Task: estimate the r2SCAN meta-GGA result for K2MgH3F (#71) (at 4.5 GPa).
Answer: maximum first-shell F–neighbour separation r_max 1.977 angstrom and ΔV/V_0 -11.26 %